First-principles data

A (112̄0) slab of CsSnSb (cesium tin antimonide) in P6₃mc (d_slab = 9.0 Å) was studied in HSE06 hybrid DFT, where its mean nearest-neighbor separation equals 3.165 Å, its distance between the top and bottom atomic planes of the slab equals 8.260 Å and its shortest interatomic distance equals 2.736 Å. Within r2SCAN meta-GGA, In₂AsBi (110) in I4̄2d (d_slab = 6.9 Å) is found to have a mean nearest-neighbor separation of 2.707 Å, a distance between the top and bottom atomic planes of the slab of 5.349 Å and a shortest interatomic distance of 2.618 Å.